Computed values

Ca2N2Cl (C2/c); r2SCAN; Θ_D (elastic) 430.4 K
ScCd2 (P6/mmm); r2SCAN; Θ_D (elastic) 282.4 K
Br6CaK2Pb (No. 146); PBEsol; Θ_D (elastic) 134.0 K
C4HfSn2Ti (No. 156); PBEsol; Θ_D (elastic) 384.4 K
MgN2Sn (No. 122); PBEsol; Θ_D (elastic) 470.1 K
Cl7RbSc2 (No. 65); PBEsol; Θ_D (elastic) 304.3 K
KLi2F3 (Immm); PBEsol; Θ_D (elastic) 476.4 K
Ba3Lu2S6 (No. 139); PBEsol; Θ_D (elastic) 223.1 K
ScYZr (No. 156); PBEsol; Θ_D (elastic) 274.6 K
PdSe3Te2 (No. 6); PET-OMAD-S (machine-learned potential); Θ_D (elastic) 194.2 K
Al4IrRh2 (No. 65); PBEsol; Θ_D (elastic) 440.1 K
GeHfZn2 (No. 123); PBEsol; Θ_D (elastic) 323.4 K
Zr2InAl (P4/mmm); PBEsol; Θ_D (elastic) 351.6 K
Li2PbSSe2 (No. 36); PBE0-1/3; Θ_D (elastic) 189.9 K
BaLaSr2 (No. 123); PBEsol; Θ_D (elastic) 112.0 K
AlCuMg2Te4 (No. 121); PBEsol; Θ_D (elastic) 204.0 K
AgPtW2 (No. 38); PBEsol; Θ_D (elastic) 298.7 K
CaPbS2 (No. 166); PBEsol; Θ_D (elastic) 292.8 K
GaAl2As2P (Cm); PET-OMat-S (machine-learned potential); Θ_D (elastic) 391.0 K
Ca4As2ClI (R-3m); PBEsol; Θ_D (elastic) 263.5 K
InNaTe2 (No. 122); PBEsol; Θ_D (elastic) 108.3 K
CN5Ta6 (No. 38); PBEsol; Θ_D (elastic) 539.6 K
GeSi (No. 24); PET-OMAD-S (machine-learned potential); Θ_D (elastic) 404.4 K
Cl6SbTl (No. 12); r2SCAN; Θ_D (elastic) 102.1 K
FrAlO2 (Fd-3m); PBEsol; Θ_D (elastic) 343.6 K
FeGa2 (No. 70); PBEsol; Θ_D (elastic) 434.4 K
Cs2PbSb2 (No. 72); PBEsol; Θ_D (elastic) 80.78 K
Be4KLi2NaP3Sb (No. 8); PBEsol; Θ_D (elastic) 411.6 K
Co2Ta3W (No. 42); HSE06; Θ_D (elastic) 345.3 K
B2Ir2RhSc (No. 65); PBEsol; Θ_D (elastic) 444.1 K
CuSr2 (No. 58); HSE06; Θ_D (elastic) 165.2 K
PbSn (No. 123); LDA; Θ_D (elastic) 117.7 K